First-principles data

compound & space group & case & functional & remark & result \\
\hline
alpha-alumina & #167 & aluminum-site gallium (GaAl), charge +1, spin 1/2, about C1 symmetry, nucleus: Al with 6 O at 1.84 to 1.96 Å, 1.93 Å from the atom with the most spin & r2SCAN on HSE06 geometries & - & quadrupole coupling constant C_Q(²⁷Al) 2.61 MHz; spin density integrated over the atom's Voronoi cell -0.004 electrons \\
adsorbed layer of hydrogen atoms on ScSi(010) (Sc/Si-terminated, unit cell with c < a < b) & - & 1.16 nm² cell & harmonic free energies on optB88-vdW//rev-vdW-DF2 & not checked against measurements; rough, and ignores reactions & equilibrium surface coverage at 200 °C under 10 Pa of H2 0.0 per nm²; equilibrium surface coverage at 300 °C under 10 Pa of H2 0.0 per nm²; equilibrium surface coverage at 400 °C under 10 Pa of H2 0.0 per nm² \\